Calculated properties

| crystal | space group | system | functional | result |
|---|---|---|---|---|
| Aurivillius-phase SrBi<sub>2</sub>Ta<sub>2</sub>O<sub>9</sub> | Cmc2<sub>1</sub>, #36 | strontium-site carbon (C<sub>Sr</sub>) | DFT-r2SCAN | Bader charge of the C atom in charge state +2 2.27 e; Bader charge of the C atom in charge state 0 1.25 e |
| cristobalite-like GeSe<sub>2</sub> | I-42d, #122 | selenium-site carbon (C<sub>Se</sub>) | r²SCAN+rVV10 | Bader charge of the C atom in charge state +2 -0.90 e; Bader charge of the C atom in charge state +1 -0.96 e |